DFT results

formula, symmetry, case, method, result
diamond cubic Si, Fd-3m, "vacancy of Si next to interstitial F, charge -1, spin 1, about C3v symmetry, nucleus: Si with 4 Si at 2.36 to 2.37 Å, 3.91 Å from the atom with the most spin, mean of 6 alike", HSE06, N↑ − N↓ in the atom's Voronoi cell 0.028 electrons; s-projected spin magnetization within the atom's PAW sphere 0.003 electrons; integrated p spin density inside the atomic PAW sphere 0.009 electrons; d-orbital spin population in the atom's PAW sphere 0.001 electrons
beta-Si3N4, -, "Fe interstitial (Fe_i), charge +1, spin 3/2, about S6 symmetry, nucleus: Si with 4 N at 1.72 to 1.76 Å, 3.47 Å from the atom with the most spin, mean of 6 alike", r2SCAN on HSE06 geometries, N↑ − N↓ in the atom's Voronoi cell 0.001 electrons
α-quartz SiO2, P3221, "vacancy of Si next to interstitial H, charge 0, spin 1/2, about C1 symmetry, nucleus: Si with 4 O at 1.61 to 1.62 Å, 3.11 Å from the atom with the most spin", PBEsol on HSE06 geometries, N↑ − N↓ in the atom's Voronoi cell 0.000 electrons
C, Fd-3m, "interstitial C next to interstitial H, charge 0, spin 1/2, about Cs symmetry, nucleus: C with 4 C at 1.49 to 1.56 Å, 2.21 Å from the atom with the most spin, mean of 2 alike", r2SCAN on HSE06 geometries, N↑ − N↓ in the atom's Voronoi cell 0.029 electrons
monoclinic HfO2, -, "Al-vacancy pair (Al_Hf–V_O), charge 0, spin 1/2, on the O site with 3 Hf at a mean 2.08 Å, about C1 symmetry, nucleus: Hf with 6 O at 2.03 to 2.25 Å, 3.41 Å from the atom with the most spin", PBEsol on HSE06 geometries, N↑ − N↓ in the atom's Voronoi cell 0.226 electrons
3C-SiC, No. 216, "C vacancy (V_C), 3C polytype, charge +1, spin 1/2, about Cs symmetry, nucleus: Si with 3 C at 1.86 to 1.90 Å, with the most spin", DD-PBE0 on HSE06 geometries, N↑ − N↓ in the atom's Voronoi cell 0.161 electrons